1. ScPtPdIn (F-43m), biaxially strained by -3.6% in the (111) plane: GGA-PBEsol density of states N(E) averaged over approximately EF ± 0.2 eV 0.458 states/eV per atom, avg. Fermi velocity vF 6.696 10⁵ m/s, E_strained − E_unstrained 39.67 meV per atom, direction-averaged in-plane stress σip (positive for tension) -10.48 GPa
2. Cu3Al (Immm), on the lattice of Au3Al: HSE density of states N(E) averaged over approximately EF ± 0.2 eV 0.285 states/eV per atom, avg. Fermi velocity vF 10.41 10⁵ m/s
3. Hf2RhAu3 (P4mm), +1% uniaxial deformation along [110], cell otherwise fixed: LDA density of states N(E) averaged over approximately EF ± 0.2 eV 0.451 states/eV per atom, E_strained − E_unstrained 1.766 meV per atom, uniaxial stress (+ tensile, − compressive) 3.365 GPa
4. MoCo (P4/mmm), lattice fixed to that of MoIr: r²SCAN+rVV10 density of states N(E) averaged over approximately EF ± 0.2 eV 1.028 states/eV per atom, avg. Fermi velocity vF 4.494 10⁵ m/s, spin polarization near EF -2.61 %, largest local spin magnetic moment μ_spin 1.772 μ_B